{"compound": "single gas-phase pair of neutral Ni and Re atoms", "system": "lowest of the calculated electronic states", "method": "scalar-relativistic r2SCAN", "relative energy E_rel of the second-lowest vs. the lowest electronic configuration found at 1.5 Å [eV]": 0.47, "relative energy E_rel of the second-lowest vs. the lowest electronic configuration found at 1.6 Å [eV]": 0.64, "relative energy E_rel of the second-lowest vs. the lowest electronic configuration found at 1.8 Å [eV]": 0.79}
{"compound": "Mo3Si thermal ALD with alternating MoF5 and SiH2Cl2 pulses, MoF5 first, on Si-terminated Mo3Si(110)", "system": "doses: 10 Pa for 2 s then 100 Pa for 10 s, with 5 s purges", "method": "a mean-field microkinetic model on optB88-vdW//rev-vdW-DF2 (worse than guessing on published processes)", "remark": "this model missed its lab check; growth from the precursor alone may be false; some by-products' volatility is assumed; saturation is unsure, as dense layers rebuild the surface; self-limited growth, off the film's composition; the amount may depend on the film's assumed reach", "net growth per cycle of molybdenum at a deposition temperature of 300 °C [atoms/nm²]": 12, "net growth per cycle of silicon at a deposition temperature of 300 °C [atoms/nm²]": 25, "net growth per cycle of molybdenum at a deposition temperature of 400 °C [atoms/nm²]": 18, "net growth per cycle of silicon at a deposition temperature of 400 °C [atoms/nm²]": 35}
{"compound": "Pca2₁ Hf0.5Zr0.5O2 with 9.38% Ca on cation sites, compensated by vacancies on 4.69% of O sites", "system": "unstressed, one Zr15Hf14Ca3O61 SQS, +P to −P along the lowest unconstrained path located, 32 f.u. switched", "method": "r2SCAN+rVV10", "remark": "a more distorted form of the stress-free polar phase is lower", "average volume per cation in the transition-state structure [Å3]": 34.08, "calculated band gap E_g (at the transition state) [eV]": 4.1}
{"compound": "an isolated pair of neutral Ni and Sr atoms", "system": "lowest electronic state found, relative to the separate atoms", "method": "scalar-relativistic ωB97M-V", "remark": "not checked against measurements", "interatomic potential at 0.6 Å [eV]": 959.9, "interatomic potential at 0.7 Å [eV]": 540.0, "interatomic potential at 0.8 Å [eV]": 301.3, "interatomic potential at 0.9 Å [eV]": 174.9, "interatomic potential at 1 Å [eV]": 105.1, "interatomic potential at 1.1 Å [eV]": 64.45}
{"compound": "Nb3Al2C", "space_group": "P4132", "system": "r2SCAN structure", "method": "HSE06", "Fermi velocity averaged over the Fermi surface [×10⁵ m/s]": 3.66}
{"compound": "hydroxylated (-111) surface of monoclinic HfO2 with 2.3 terminal and 2.3 bridging OH groups per nm²", "system": "F atom (bonded to Hf of the surface) of reacted ClF3 (split into ClF2 (on Hf) and F (on Hf)), adsorption density 0.76 nm⁻²", "method": "HSE06 ΔSCF on r2SCAN+rVV10 geometries", "remark": "not checked against measurements; other products may be lower", "F 1s core-level shift vs. the mean of the non-equivalent Cl-bonded F sites in gaseous ClF3 [eV]": -4.34}
{"compound": "a-InGaZnO (In:Ga:Zn = 2:1:1)", "system": "In atom (bonded to 5 O at 2.05 to 2.17 Å), pristine structure from quench run 1", "method": "r2SCAN with semicore states", "remark": "such values missed their lab check, which had only other elements; a learned potential made the glass", "¹¹⁵In NQCC (C_Q) [MHz]": 273}
{"compound": "V_Si on the Si/Ti-terminated (010) surface of FeB-type TiSi", "system": "ideal, unreconstructed surface", "method": "RPBE + transition-state theory with r2SCAN vibrations", "remark": "the same calculation in r2SCAN missed its lab check on pure metals' adatoms; uses lower magnetic states in which it wasn't relaxed; this ideal face wouldn't be stable in equilibrium", "decimal logarithm of the defect diffusivity in cm²/s for surface migration along [001] at 300 °C": -20.1, "decimal logarithm of the thickness-weighted surface mass diffusivity δD in cm³/s at 100 °C, [001] direction, in the stoichiometric crystal": -55.6, "decimal logarithm of the thickness-weighted surface mass diffusivity δD in cm³/s at 300 °C, [001] direction, in the stoichiometric crystal": -39.2, "decimal logarithm of the thickness-weighted surface mass diffusivity δD in cm³/s at 400 °C, [001] direction, in the stoichiometric crystal": -34.6}
{"compound": "amorphous In-Ga-Zn oxide (In:Ga:Zn = 5:1:3)", "system": "In atom (neighbours O at 2.06, 2.12, 2.21, 2.23, 2.28 and 2.57 Å; nearest metal In at 3.18 Å; 4.34 Å from the defect) at an O vacancy (charge +1; the missing O was bonded to 4 In; nearest metals In at 2.0 Å, In at 2.3 Å, In at 2.4 Å, In at 2.6 Å and In at 3.7 Å)", "method": "r2SCAN", "remark": "not checked against measurements; a learned potential made the glass; it may ionize in a larger cell; this method's Ga and In couplings were 30 to 70% too small in two measured radicals; the isotropic part lacks core polarization; this form is never the stable one in HSE06", "isotropic hyperfine interaction with the indium-115 nucleus [MHz]": 130, "principal value of A(¹¹⁵In) with the smallest magnitude [MHz]": 129, "¹¹⁵In hyperfine interaction along the principal axis of second-strongest coupling [MHz]": 129, "strongest principal hyperfine coupling to the indium-115 nucleus [MHz]": 133}
{"compound": "SnO2 (P42/mnm) at a substitutional Mo doping level of 5.7×10²⁰/cm³ (2.08% of Sn positions)", "system": "without spin-orbit coupling, periodic arrangement of neutral dopant atoms, undoped bulk r2SCAN cell dimensions", "method": "r2SCAN", "remark": "the same calculation in HSE06 missed its lab check; dopant states pin the Fermi level, so the carrier count is an estimate", "calculated E_g(doped) − E_g(undoped), taken between host-like band edges [eV]": 0.073}
{"compound": "4H-carborundum", "system": "Au incorporated on the C sublattice, Wyckoff site 2b, coordination number 4 with Si ligands, mean distance 1.88 Å, optimal growth conditions for this dopant, elemental-referenced chemical potentials -0.02 eV (Au) and -0.59 eV (C)", "method": "r2SCAN with HSE06 band edges", "remark": "not converged with the cell's size; an unsure finite-size correction; not checked against measurements", "formation energy (charge +3, Fermi level at VBM) [eV]": 1.74}
{"compound": "bare Si(100) slab with p(2×2) dimer buckling", "system": "surface Si atom (bonded to 3 Si, and to Si of the adsorbate; 0.3 Å below the adsorbate-free surface's top heavy atom) beside intact adsorbed Si2Cl6, adsorption density 0.85 nm⁻²", "method": "r2SCAN on r2SCAN+rVV10 geometries", "remark": "at best metastable, as a reacted form is lower", "atoms-in-molecules (AIM) charge on Si in the ground state [e]": 0.20, "Si Bader charge (core-hole state, incl. hole charge) [e]": -1.38}